At the G0W0 from r2SCAN level, orthorhombic CuCsTe4 (P2_12_12_1, #19) (start: r²SCAN) shows a G0W0-corrected r2SCAN minimum direct band gap of 1.09 eV and a smallest vertical gap minus band gap by single-shot GW on r2SCAN orbitals of 0.14 eV.
At the G0W0 from r2SCAN level, triclinic Y13Tm3O24 (P1, #1) (remark: 4f levels left out) shows a G0W0-corrected r2SCAN minimum direct band gap of 6.22 eV and a smallest vertical gap minus band gap by single-shot GW on r2SCAN orbitals of 0.02 eV.
At the G0W0 from r2SCAN level, Li2TiF6 (P42/mnm) shows a G0W0-corrected r2SCAN minimum direct band gap of 9.03 eV and a smallest vertical gap minus band gap by single-shot GW on r2SCAN orbitals of 0.00 eV.
According to G0W0 from r2SCAN, alumotantite (TaAlO4) has a G0W0-corrected r2SCAN minimum direct band gap of 5.64 eV and a smallest vertical gap minus band gap by single-shot GW on r2SCAN orbitals of 0.14 eV.
At the G0W0 from r2SCAN level, monoclinic V3InBa2O11 (P2_1/c, #14) shows a G0W0-corrected r2SCAN minimum direct band gap of 5.55 eV and a smallest vertical gap minus band gap by single-shot GW on r2SCAN orbitals of 0.03 eV.
At the G0W0 from r2SCAN level, cubic AuCs2I (Fm-3m, #225) (start: r²SCAN) shows a G0W0-corrected r2SCAN minimum direct band gap of 5.08 eV and a smallest vertical gap minus band gap by single-shot GW on r2SCAN orbitals of 0.16 eV.
At the G0W0 from r2SCAN level, orthorhombic AlO4N (Pnma, #62) shows a G0W0-corrected r2SCAN minimum direct band gap of 7.33 eV and a smallest vertical gap minus band gap by single-shot GW on r2SCAN orbitals of 0.21 eV.
According to G0W0 from r2SCAN, alpha-WSnO4 has a G0W0-corrected r2SCAN minimum direct band gap of 2.95 eV and a smallest vertical gap minus band gap by single-shot GW on r2SCAN orbitals of 0.02 eV. As measured, WSnO4 (β, cubic, P213) has a band gap of 2.6 eV.
At the G0W0 from r2SCAN level, orthorhombic B2O3 (Pbcn, #60) shows a G0W0-corrected r2SCAN minimum direct band gap of 12.29 eV and a smallest vertical gap minus band gap by single-shot GW on r2SCAN orbitals of 0.24 eV.
According to G0W0 from r2SCAN, tetragonal SnMgP2 (I-42d, #122) (start: r²SCAN) has a G0W0-corrected r2SCAN minimum direct band gap of 2.29 eV and a smallest vertical gap minus band gap by single-shot GW on r2SCAN orbitals of 0.00 eV.
According to G0W0 from r2SCAN, orthorhombic SnZnK2 (Cmcm, #63) (start: r²SCAN) has a G0W0-corrected r2SCAN minimum direct band gap of 1.18 eV and a smallest vertical gap minus band gap by single-shot GW on r2SCAN orbitals of 0.34 eV.
According to G0W0 from r2SCAN, rhombohedral MoLi3O5 (R-3m, #166) has a G0W0-corrected r2SCAN minimum direct band gap of 5.43 eV and a smallest vertical gap minus band gap by single-shot GW on r2SCAN orbitals of 0.00 eV.